Calculated properties

Hf3 N4 (Fd-3m) was studied in PBEsol (remark: doubtful), where its orientationally averaged electronic relative permittivity ε<sub>r</sub>,∞ equals 9.434 and its long-wavelength refractive index n<sub>∞</sub> averaged over polarisation directions equals 3.071. A 2D slab of S1 Se1 W1 was studied in PBE (remark: doubtful), where its E<sub>vac</sub> − E<sub>CBM</sub> equals 4.1 eV.